Computed values

Al₅Ag₃ (R3m, no. 160)
functional: r2SCAN meta-GGA
volume: 16.4 Å³/atom

VPrGe₃ (P6₃/mmc, no. 194)
functional: r2SCAN meta-GGA
remark: 4f moments left out
largest atomic moment: 1.55 μB
magnetisation: 0.00 T
size of the spin polarisation at Fermi level: 0.00 %
lead of parallel spins over the best other order: -141 meV per magnetic atom